1. W2Ru3Ir3 (space group P-6m2): DFT-LDA D(E) averaged from about 0.4 eV below to about 0.4 eV above E_F 0.595 states/eV per atom
2. MgPd2Cu (space group P4/mmm), neutral Cu-on-Pd antisite, 32-atom cell: DFT (r2SCAN) D(E) averaged from about 0.4 eV below to about 0.4 eV above E_F 0.259 states/eV per atom
3. Co₂GaSn₃ (space group Fmm2): AM05 D(E) averaged from about 0.4 eV below to about 0.4 eV above E_F 0.703 states/eV per atom
4. CuCr₅Se₈ (space group I4̄m2), neutral chromium monovacancy (6-fold site), 28-atom simulation cell: optB88-vdW D(E) averaged from about 0.4 eV below to about 0.4 eV above E_F 0.397 states/eV per atom, spin polarization ratio near the Fermi energy 71.54 %, total magnetic moment per cell 24.07 μB, max. atomic spin moment m_s 3.225 μB
5. B1 ScS: WC D(E) averaged from about 0.4 eV below to about 0.4 eV above E_F 0.546 states/eV per atom
6. Ru₂B₃ (space group P6₃/mmc): DFT-LDA D(E) averaged from about 0.4 eV below to about 0.4 eV above E_F 0.215 states/eV per atom
7. Ca₃Ag₂Ge₄ (space group C2/m), gallium dopant on a germanium site (3-fold site), 1 of 12 replaced: DFT (PBEsol) D(E) averaged from about 0.4 eV below to about 0.4 eV above E_F 0.386 states/eV per atom
8. LiO₈ (space group P1̄), potassium dopant on a lithium site, 1 of 4 replaced: SOGGA (remark: doubtful: the average over energy may be far from the value at the Fermi level itself, and can even change the other way) D(E) averaged from about 0.4 eV below to about 0.4 eV above E_F 0.309 states/eV per atom
9. Zr₂ZnGa₃ (space group R3̄m), titanium dopant on a zirconium site, 1 of 8 replaced: MGGAC D(E) averaged from about 0.4 eV below to about 0.4 eV above E_F 0.447 states/eV per atom
10. HfPd₉Sn₂ (space group P4/mmm), arsenic dopant on a tin site, 1 of 4 replaced: vdW-DF2 D(E) averaged from about 0.4 eV below to about 0.4 eV above E_F 0.320 states/eV per atom
11. Sr₂Pt₃Sn (space group R3̄m), neutral platinum self-interstitial, 24-atom simulation cell: DFT (PBEsol) D(E) averaged from about 0.4 eV below to about 0.4 eV above E_F 0.432 states/eV per atom
12. Cu₅Hg₂Al (space group Fmmm): LDA+SOC D(E) averaged from about 0.4 eV below to about 0.4 eV above E_F 0.239 states/eV per atom